Computed values

Formula  Symmetry  Case  expt.  Method  Computed energy gap [eV]
rock-salt MgO  -  uniaxial strain ∥ [110]: +1.6%, transverse dimensions constant  unstrained MgO (rock-salt, Fm-3m): band gap 7.8 eV (approximate)  QSGW  8.74
PdTi<sub>3</sub>  I4/mmm  -  -  DFT-PBEsol  0.00
ordered WOI<sub>2.5</sub>Br<sub>1.5</sub>  P1  -  -  HISS+SOC  0.53
AgSbO<sub>3</sub>  C2/m  -  AgSbO3 (phase not stated): band gap 2.58 eV  evGW0@r2SCAN  1.95